DFT results

formula, case, method, remark, q_Bader(attacked Al) [e], net Bader charge on the departing O [e], q_Bader(N of the molecule) [e], partial charge (Bader) on the transferred H [e]
a-LaAlO3, "reaction Al-O + NH3 → Al-NH2 + H-O of one molecule with one Al-O bond, at one 1.78 Å bond picked for a low transition state and for a low product, with the attacked Al bonded to 4 O, and the leaving O to 3 Al and 1 La at angles of 91°, 92° and 175° to the bond, at the transition state", r²SCAN+rVV10, a learned potential made the glass; other bonds change too, 2.47, -1.55, -1.63, 0.58